With SevenNet-0 (machine-learned potential), we obtain for ScIn3N4 (P-43m) a volume per atom of 15.8 Å3/atom.